DFT results

Task: estimate the r²SCANh result for Li₂In₂AlGe₂As (space group Imm2).
Answer: ΔEf -0.37 eV/atom

Task: estimate the HSE06 result for Sc₅Pt₂Au₃Sn₃Bi₂ (space group Imm2).
Answer: magnetic moment per atom 0.00 μB/atom

Q: What does r²SCAN give for KY₂CuO₄ (space group P3̄m1)?
A: The atomic volume is 15.7 Å³ per atom.

Task: estimate the HSE06 result for Ba₃MnO₄(PO₄) (space group R3m).
Answer: theoretical Eg 3.78 eV

Q: What does r²SCAN+D4, from the optical spectrum give for Y₅ZrN₄F₄ (space group R3̄m)?
A: The intraband plasma energy ħω_p is 3.88 eV.

Task: estimate the r²SCAN+rVV10 result for YSbO3 (space group Pnma).
Answer: magnetic moment per atom 0.00 μB/atom

Task: estimate the r²SCAN result for ScWMoB6 (space group P3m1).
Answer: rigidity modulus 238 GPa and E-modulus 553 GPa

Task: estimate the r²SCAN result for Na₂TaNbO₄ (space group P3̄m1).
Answer: mass density 7.34 g/cm3, energy relative to competing phases 9 meV atom⁻¹ and energy of cohesion 5.94 eV/atom

Task: estimate the r²SCAN+rVV10 result for Lu₂IrIn (space group Fm3̄m).
Answer: B0 114 GPa

Task: estimate the the bands' velocities (r²SCAN, with PBEsol's spin-orbit correction) result for TaMoCN (space group Pmm2) (spin-orbit: if heavy).
Answer: Drude plasma energy at the r2SCAN level, with any correction for the spin-orbit interaction 1.95 eV

Q: What does r²SCAN+rVV10 give for CaGe2S2 (space group P-3m1)?
A: The atomic volume is 22.4 Å³ per atom.

Q: What does isotropic Eliashberg theory in r²SCAN give for Ti₄NbCN₄ (space group I4/mmm)?
A: The isotropic Migdal–Eliashberg critical temperature is 14.8 K.

Q: What does HSE06 give for KNa₂P₉ (space group P1)?
A: The theoretical Eg is 2.28 eV.

Q: What does r²SCAN+rVV10 give for ThPa2Te2 (space group I4/mmm)?
A: The atomic volume is 26.4 Å³ per atom.

Q: What does r²SCAN give for P2O5 (space group C2/c)?
A: The magnetic moment per atom is 0.00 μB/atom.

Q: What does the Bethe-Salpeter equation for an X-ray absorption spectrum (on r²SCAN's bands) give for (NO)₂(B₂F₇)(BF₄) (space group C2)?
A: The BSE absorption cross-section at the first O K-edge peak is 9.04 Mb.

Q: What does linear response in r²SCAN give for Sc4GeS3 (space group P4/mmm) (spin-orbit: if heavy)?
A: The electron-phonon coupling constant λ is 0.53.

Task: estimate the HSE06 result for GeSiH₃ (space group C2/m).
Answer: theoretical Eg 3.21 eV

Q: What does r²SCAN give for the (10-10) surface of Zn(OH)2·H2O (space group P31c)?
A: The ionisation energy is 6.80 eV.

Q: What does r²SCAN+U give for PbHfV₂O₈ (space group I4̄)?
A: The magnetic moment per atom is 0.00 μB/atom.

Task: estimate the HSE06 result for Cs₂WO₂F₄ (space group Cm).
Answer: theoretical Eg 5.89 eV

Task: estimate the r²SCAN result for GdB₃O₆ (space group P1̄).
Answer: frequency of the lowest-lying optic mode at the zone centre 68 1/cm

Q: What does G0W0 from r²SCAN, with spin-orbit coupling where it matters, at 300 K give for KBaPbTaO₆ (space group F4̄3m)?
A: The G0W0 electron density-of-states effective mass is 0.61 m_e.

Task: estimate the r²SCAN result for the (081) surface plane of Ta₃W₄B₂ (space group Cmmm).
Answer: electron work function 4.80 eV